With r²SCAN+rVV10 shifted to the HSE06 gap, we obtain for Au2BaTe2 (I41/amd) a refractive index at 589 nm (across c) of 2.79 and a refractive index at 589 nm (along c) of 3.08.

With r²SCAN, we obtain for In2Zr (Cmmm) an elastic constant (C11) of 148 GPa, an elastic constant (C12) of 57.3 GPa, an elastic constant (C13) of 67.9 GPa, an elastic constant (C22) of 144 GPa, an elastic constant (C23) of 62.9 GPa and an elastic constant (C33) of 143 GPa.

Calculations on Ga3Au4MnCa2 (P-4m2) with r²SCAN yield a volume of 20.4 Å³ per atom.

Calculations on AlYO3 (Imma) with r²SCAN yield a field gradient Vzz (Y) of -7.83 ×10²¹ V/m², a field gradient's asymmetry (Y) of 0.56, a field gradient Vzz (Al) of -0.39 ×10²¹ V/m², a field gradient's asymmetry (Al) of 0.87, a quadrupole coupling size (Al) of 1.37 MHz and a highest NQR line (Al) of 0.371 MHz.

Calculations on Al16Pd7Zr6 (Fm-3m) with r²SCAN yield a reflectance (450 nm) of 52 %, a reflectance (550 nm) of 54 %, a reflectance (633 nm) of 54 % and a reflectance (650 nm) of 54 %.

Calculations on Nb4Cr2Al3C3 (C2/c) with r²SCAN yield a states at the Fermi level of 0.34 per eV per atom.

Calculations on GaAgS2 (Pmn21) with r²SCAN yield a mean Bader basin volume (Ag) of 21.8 Å³, a mean Bader basin volume (Ga) of 13.2 Å³ and a mean Bader basin volume (S) of 26.2 Å³.

Calculations on AlGaAg2 (C2/c) with r²SCAN yield an elastic constant (C46) of 0.4 GPa.

With r²SCAN, we obtain for SnZnBa2 (P21/m) an energy of formation of -0.54 eV per atom.

Calculations on Gd3Ba3NaSi6O20 (Ama2) with r²SCAN yield an electrons per atom (filled shells, Ba 5p) of 5.9, a band centre from the valence band top (filled shells, Ba 5p) of -10.03 eV, an electrons per atom (filled shells, Gd 5d) of 1.1, a band centre from the valence band top (filled shells, Gd 5d) of -2.42 eV, an electrons per atom (filled shells, Gd 4f) of 7.1 and a band centre from the valence band top (filled shells, Gd 4f) of -1.79 eV.

With r²SCAN, we obtain for Sn6NiSr2 (P-3m1) a colour CIELAB (L*) of 83, a colour CIELAB (a*) of 1, a colour CIELAB (b*) of 1 and a colour CIELAB (C*) of 1.

With r²SCAN, we obtain for Pd7GeSb2 (I4/mmm) an interband ε2 (0.5 eV) of 75, an interband ε2 (0.75 eV) of 82, an interband ε2 (1 eV) of 54, an interband ε2 (1.25 eV) of 40, an interband ε2 (1.5 eV) of 27 and an interband ε2 (2 eV) of 19.

With r²SCAN, we obtain for AlMoSi (Fdd2) a quadrupole coupling size (Al) of 8.01 MHz, a highest NQR line (Al) of 2.40 MHz, a field gradient Vzz (Si) of -2.46 ×10²¹ V/m² and a field gradient's asymmetry (Si) of 0.38.

With r²SCAN, we obtain for Ti2AlTe4 (C2/m) a site moments (Ti) of 1.15 μB.

With r²SCAN, we obtain for Ga2MnTi6 (P-62m) an energy of formation of -0.29 eV per atom.

Calculations on In2BaTe2Se2 (Cccm) with r²SCAN+rVV10 yield an energy above hull of 17 meV/atom, a cohesive energy of 3.65 eV/atom, a density of 5.33 g/cm³ and a formation energy with spin-orbit coupling of -1.086 eV/atom.